{"formula": "ordered Hf0.5Zr0.5O2", "sg": "Pc, No. 7", "case": "V(Hf)–Ta(Hf), polar orthorhombic phase, Hf and Zr in alternate (001) planes, charge -1, atom: Ta with 7 O at 1.95 to 2.19 Å, part of the defect", "xc": "PBEsol ΔSCF on r2SCAN geometries", "remark": "such values missed their lab check, which had only other elements; the frozen core may make Ta's shifts 10 to 20% too large", "Ta 4f core-level shift with respect to Ta_Hf in the +1 charge state [eV]": -0.54}